First-principles data

Within r2SCAN, B on C's site next to interstitial C in 4H-SiC (P63mc) (4H polytype, charge -1, Cs symmetry, further mode above the host's phonon bands: the only one, largest on a C with 4 Si as neighbours) is found to have a harmonic vibrational frequency of 983 cm^-1. The band of the Si-Cl stretch of Cl bonded to Si (mixed with the motion of the slab's own bonds; one mode per cell) at the reacting site before the step Cl* + H* → HCl(g) (at the two atoms of one dimer (Si-Cl and Si-H)) on otherwise clean Si(001)-2×1 (2.4 nm² cell) was studied in r2SCAN+rVV10, where its harmonic frequency equals 522 cm^-1 and its ν̃_harm with H replaced by ²H equals 534 cm^-1. The band of the antisymmetric deformation of CH3 bonded to Si (2 modes per cell) at the reacting site after the step O-H* + SiMe2(NMe2)2 → O-SiMe(NMe2)2* + CH4 on amorphous SiO₂ slab bearing 4.1 OH per square nanometer of surface (1.5 nm² per periodic cell) was studied in r2SCAN+rVV10 (remark: such values missed their lab check in r2SCAN+rVV10; one small patch, and a learned potential made the glass; the product may have lower forms), where its harmonic band position averaged over modes with intensities as weights equals 1442 cm^-1 and its ν̃_harm with H replaced by ²H equals 1040 cm^-1. Within PBEsol, the band of the Si-N stretch of NH bonded to Hf and Si (mixed with the motion of the slab's own bonds; one mode per cell) at the reacting site after the step N-H* + Hf(NMe2)4 → N-Hf(NMe2)3* + HNMe2 on β-Si3N4(0001) with 6.0 NH2 and 6.0 NH per nm² (1.5 nm² cell) (remark: such values missed their lab check in r2SCAN+rVV10; the product may have lower forms) is found to have a harmonic frequency of 868 cm^-1. The band of the bend of CH bonded to three C (mixed with the motion of the slab's own bonds; 8 modes per cell) at the reacting site before the step C-H* + SiMe3(NMe2) → C-SiMe3* + HNMe2 on diamond(111) with each topmost C atom bonded to one H atom (0.9 nm² per periodic cell) was studied in r2SCAN+rVV10, where its harmonic band position averaged over modes with intensities as weights equals 1256 cm^-1 and its ν̃_harm with H replaced by ²H equals 1050 cm^-1. Within PBEsol, the band of the rock of CH3 bonded to C (the higher in wavenumber of 2 such; 3 modes per cell) at the reacting site after the step O-H* + Hf(MeCp)2Me(OMe) → O-Hf(MeCp)2(OMe)* + CH4 on hydroxyl-terminated α-Al₂O₃(0001) (15.3 μ-OH/nm²) (1.4 nm² per periodic cell) (remark: such values missed their lab check in r2SCAN+rVV10; the product may have lower forms) is found to have a harmonic band position averaged over modes with intensities as weights of 1002 cm^-1. A defect pair of hydrogen at an interstitial site and an aluminum-on-silicon substitution in zircon-type HfSiO₄ (charge 0, C1 symmetry, local vibrational mode: the 3rd highest of 4, a bend or wag of H across its bond to O, in a phonon gap) was studied in r2SCAN (remark: its lab check passed, but had no case like this), where its harmonic vibrational frequency equals 775 cm^-1 and its ¹⁸O-labelled mode wavenumber in the harmonic approximation (label replacing one ¹⁶O at 0.98 Å from the H of the defect) equals 770 cm^-1. Within PBEsol at r2SCAN's lattice, a nitrogen self-interstitial in GaN (charge +2, C1 but nearly Cs symmetry, local vibrational mode: the 2nd highest of 3, mostly of atoms other than the defect's N, in a phonon gap) (remark: its lab check passed, but had no case like this) is found to have a harmonic vibrational frequency of 475 cm^-1.